Calculated properties

At the r2SCAN+D3(BJ)-ATM level, the (110) face of B1 KF (15.0 Å slab) shows a conduction band minimum below the vacuum level of 0.41 eV.
At the PET-MAD-S 1.6 (machine-learned potential) level, HfTaMoNb2C5 (space group Imm2) shows a highest Γ-point phonon frequency of the simulation cell of 632.4 cm-1.